| compound | space group | system | method | remark | formation enthalpy [eV per atom] |
|---|---|---|---|---|---|
| Mo2WTaP4 | Pmm2, #25 | - | PET-MAD-S 1.6 (machine-learned potential) | - | -0.68 |
| Pb4Zn4CoSc2 | Pmm2, #25 | - | PBE | - | -0.07 |
| SnZnN2 | P-6m2, #187 | - | PBE+D3(BJ) | - | 0.72 |
| GeAs2CS5 | P3m1, #156 | - | LDA | doubtful: it includes the strain energy of another functional's geometry | 0.33 |
| Ge2Sb2S5 | - | sheet | PBEsol | - | -0.28 |
| ScAlN2 | Pna21 | - | TPSS | doubtful: it includes the strain energy of another functional's geometry | -1.56 |
| Re2TaTi | Pmmm, #47 | - | LAK | doubtful: it includes the strain energy of another functional's geometry | -0.31 |
| VTi | Pmmn, #59 | - | PBEsol | - | 0.15 |